[r2SCAN] H_i in amorphous InGaZnO4 generated with a cooling rate of 270 K/ps, charge -1, with H bonded to In at 1.76 Å, Zn at 2.10 Å, and 2.50 Å from the nearest O (remark: a learned potential made the glass; this method's wavenumbers just missed their lab check): frequency of the highest harmonic H mode = 1645 cm⁻¹, Bader net charge on hydrogen = -0.38 e